Simulation summary

ordered CaGa0.75Al0.25 [Pmm2]; r²SCAN; ħω_p: 4.05 eV; rms band velocity at the Fermi level: 6.07 ×10⁵ m/s; product of electrical resistivity ρ and carrier mean free path λ: 19.5 ×10⁻¹⁶ Ω m²; lowest free-carrier plasma energy: 2.11 eV; maximum Drude plasma frequency: 6.06 eV; ρλ product along the best axis: 9.66 ×10⁻¹⁶ Ω m²
F6Ni2Pb [P-31m]; r2SCAN+U shifted to the HSE06 gap; long-wavelength refractive index: 1.62; high-frequency dielectric constant ε_∞: 2.64; refractive index at a wavelength of 589 nm: 1.64; birefringence in the long-wavelength limit: 0.005; Δn at 589 nm: 0.006; Abbe number (ν_d): 45
CsAgLaBr5 [C2/c]; r2SCAN+rVV10; effective electron mass at 8° to the [101] direction: 14 m₀; b-axis electron effective mass: 24 m₀; effective electron mass at 17° to the [10−1] direction: 25 m₀
CsP [P212121]; r2SCAN+rVV10; energy separation between the two highest valence bands: 0.03 eV
Nb3CSe3 [P21/m]; r²SCAN; principal EFG component V_zz at the C site: 0.33 ×10²¹ V/m²; asymmetry parameter of the electric field gradient at C: 0.62
GaUI6 [C2/m]; r2SCAN+rVV10; net magnetic moment μ: 0.00 μB/atom
Cl8Fe2Zn [C2/m]; r2SCAN+U+rVV10; effective mass of electrons: 14.00 m₀
Mn2Ti3W [P4/mmm]; r²SCAN; N(E_F) including spin-orbit coupling: 1.09 per eV per atom; cohesive energy including spin-orbit coupling: 4.71 eV/atom
InNb6Se5Te3 [P-6]; r²SCAN; ħω_p: 1.93 eV; rms band velocity at the Fermi level: 3.41 ×10⁵ m/s; product of electrical resistivity ρ and carrier mean free path λ: 48.2 ×10⁻¹⁶ Ω m²; lowest free-carrier plasma energy: 0.60 eV; maximum Drude plasma frequency: 3.23 eV; ρλ product along the best axis: 17.8 ×10⁻¹⁶ Ω m²
Mg2In9Ga [P4/mmm]; r²SCAN; ħω_p: 7.69 eV; rms band velocity at the Fermi level: 11.7 ×10⁵ m/s; product of electrical resistivity ρ and carrier mean free path λ: 10.3 ×10⁻¹⁶ Ω m²; lowest free-carrier plasma energy: 7.34 eV; maximum Drude plasma frequency: 7.86 eV; ρλ product along the best axis: 9.89 ×10⁻¹⁶ Ω m²
LaPd4GaAl2 [R-3m]; r²SCAN; 400–700 nm absorption cross section per volume of a sphere in water in the small-particle limit: 30 μm²/μm³; 700–1350 nm absorption cross section per volume of a sphere in water in the small-particle limit: 3.9 μm²/μm³
Cs4La3PuO8 [R-3m]; HSE06; theoretical band gap: 1.50 eV
Eu5FO12Si3 [P-1]; r²SCAN; net magnetic moment μ: 1.52 μB/atom
C14H17N3O5 [P-1]; r2SCAN+rVV10; 2p-projected electron count per N site in the occupied bands: 3.8; barycentre of the filled part of the N 2p band referenced to the valence band edge E_v: -5.19 eV
C12H8S4 [P-1]; r2SCAN+rVV10; effective mass of electrons: 1.30 m₀
RuP2O7 [P-1]; r²SCAN; elastic modulus c44: 78.0 GPa; elastic modulus c55: 65.9 GPa; elastic modulus c66: 41.3 GPa; elastic modulus c14: 9.7 GPa; elastic modulus c15: 17.8 GPa; elastic modulus c16: -29.2 GPa